Simulation summary

r²SCAN+rVV10 on rev-vdW-DF2 geometries predicts that an ordered monolayer of the phosphonic acid C8H19O3P (R-PO(OH)2 → RPO3H* + ½ H2, R = octyl) on pristine Cu(110) (3.72 molecules per nm², 1 per cell) (remark: not checked against measurements) has a substrate work function before coating of 4.55 eV.

optB88-vdW on rev-vdW-DF2 geometries gives an ordered monolayer of the sulfonic acid C4H10O3S (R-SO3H → RSO3* + ½ H2, R = butyl) on pristine Pt(111) (4.28 molecules per nm², 2 per cell) (remark: not checked against measurements; noisy by about 0.05 eV) a substrate work function before coating of 5.99 eV.

rev-vdW-DF2 gives an ordered monolayer of the alcohol C4H10O (R-OH → RO* + ½ H2, R = butyl) on pristine Al(111) (4.15 molecules per nm², 2 per cell) (remark: not checked against measurements) a substrate work function before coating of 4.23 eV.

r²SCAN+rVV10 on rev-vdW-DF2 geometries predicts that an ordered monolayer of the amine C12H27N (R-NH2 → RNH2*, R = dodecyl) on bare Ti(0001) (4.49 molecules per nm², 1 per cell) (remark: not checked against measurements; r2SCAN+rVV10's magnetism here may be an artefact) has a substrate work function before coating of 4.62 eV.

optB88-vdW on rev-vdW-DF2 geometries gives an ordered monolayer of the thiol C11H22S (R-SH → RS* + ½ H2, R = undec-10-enyl) on pristine Ir(111) (3.93 molecules per nm², 1 per cell) (remark: not checked against measurements; noisy by about 0.05 eV) a substrate work function before coating of 5.76 eV.

rev-vdW-DF2 predicts that an ordered monolayer of the carboxylic acid C12H24O3 (R-COOH → RCOO* + ½ H2, R = 11-hydroxyundecyl) on bare Ta(110) (4.35 molecules per nm², 1 per cell) (remark: not checked against measurements) has a substrate work function before coating of 4.98 eV.

rev-vdW-DF2 predicts that an ordered monolayer of the alcohol C4H10O (R-OH → RO* + H*, R = butyl, H* on a surface anion) on uncoated RuO₂(110) substrate (3.4 molecules per nm², 2 per cell) (remark: not checked against measurements; r2SCAN+rVV10's magnetism here may be an artefact) has a substrate work function before coating of 5.68 eV.